DFT results

When Ge2SiC (P-4m2) is calculated with PBEsol, the mean atomic volume is 16.4 Å^3/atom.
When PbSiGe2 (P3m1) ((0001)-plane biaxial strain: -0.8%) is calculated with PBE, the strain perpendicular to the (0001) plane is 0.532 %.
When Ge7Si (R3) is calculated with Tersoff (force field), the mean atomic volume is 20.6 Å^3/atom.
When NaSb (P4/mmm) (using the NaBi cell parameters) is calculated with PBEsol, the lowest ω_opt(Γ) (< 0 if imaginary) is 106.2 1/cm.
We ran PBE+D3(BJ) on CdSn3O4 (Pmm2) (under 4.5 GPa pressure) and found that its calculated E_gap is 0.00 eV.
We ran PBE on Ge2SiN4 (P21/m) ((001)-plane biaxial strain: +3%, cell clamped out of plane) (remark: doubtful) and found that its strain energy is 28.55 meV/atom.
When B2 MgAg (Pm-3m) is calculated with PBEsol, the a-axis lattice constant is 3.283 Å, the calculated density is 6.203 g/cc and the mean nearest-neighbor separation is 2.843 Å. Experimentally, MgAg (Pm-3m) has a = 3.32 Å (B2) and a density of 6.07 g/cm³ (beta', single crystal, 200 K).
We ran PBE0 on TiSi2O6 (C2) ((001)-plane biaxial strain: -0.8%) and found that its calculated Eg^dir is 6.898 eV.
When Ni4GeSi3 (R3) (uniaxial strain ∥ [1-100]: +1.2%) is calculated with LDA, the mean atomic volume is 11.3 Å^3/atom.
When SnCdTe2 (R-3m) is calculated with PBEsol, the mean atomic volume is 28.9 Å^3/atom.
We ran MACE-MPA-0 (machine-learned potential) on wurtzite magnesium sulphide (P63mc) and found that its elastic stiffness coefficient c44 is 20.46 GPa.
When PbCd4Se5 (Imm2) ((010)-plane biaxial strain: +0.75%) is calculated with WC, the average electron effective mass is 0.70 m₀.
We ran RPBE on YCo2Si2 (I4/mmm) (using the YCo2Ge2 cell parameters) and found that its density of states within about 0.2 eV of the Fermi energy is 0.588 states/eV per atom.
When Cd2SSe (P-4m2) is calculated with PBEsol, the incompressibility is 62 GPa.
When AgIn (P2/m) is calculated with PBE, the calculated E_gap is 0.00 eV.
We ran PBE on NiAl5 (P4/mmm) and found that its out-of-plane (c-axis) ρλ product is 11.03 10⁻¹⁶ Ω m².